compound & space group & case & theory & conduction-band effective mass [m_0] \\
\hline
tetragonal Cu$_2$MoSe$_4$ & I$\bar{4}$2m, no. 121 & 2D sheet, 3 layers & r2SCAN+rVV10 & 0.92 \\